DFT results

According to r2SCAN+rVV10+SOC, Cs2SrF4 (I4/mmm) (+1% equibiaxial strain in (001), other strain components zero) has a strain-induced change in total energy of 1.281 meV/atom and a mean biaxial stress (tension positive) of 0.857 GPa.
At the r2SCAN+D3(BJ)-ATM level, Li3Sc3Ag3Al2Ga (Imm2) (biaxially strained by +0.5% in the (001) plane) shows a strain-induced change in total energy of 0.302 meV/atom and a mean biaxial stress (tension positive) of 0.586 GPa.
According to LDA, InGa3AsBi3 (Amm2) (biaxially strained by +0.5% in the (001) plane) has a strain-induced change in total energy of 0.266 meV/atom and a mean biaxial stress (tension positive) of 0.333 GPa.
At the MACE-MPA-0 (machine-learned potential) level, B1 InN (strained +6.75% in shear between [110] and [001]) shows a strain-induced change in total energy of 19.67 meV/atom and a shear stress of 7.243 GPa.
At the PBEsol level, Pb6SSe5 (C2/m) (biaxially strained by -1% in the (100) plane) shows a strain-induced change in total energy of 1.313 meV/atom and a mean biaxial stress (tension positive) of -0.685 GPa.
At the BEEF-vdW level, SnGe5N8 (F-43m) (+0.8% biaxial strain in the (001) plane) shows a strain-induced change in total energy of 1.154 meV/atom and a mean biaxial stress (tension positive) of 2.281 GPa.
At the PET-OMat-S (machine-learned potential) level, L-Mg2NF (biaxially strained by -2% in the (110) plane) shows a strain-induced change in total energy of 6.669 meV/atom and a mean biaxial stress (tension positive) of -4.868 GPa.
At the CHGNet 0.3.0 (machine-learned potential) level, SrAg5 (P6/mmm) (biaxially strained by +3% in the (11-20) plane) shows a strain-induced change in total energy of 7.750 meV/atom and a mean biaxial stress (tension positive) of 1.857 GPa.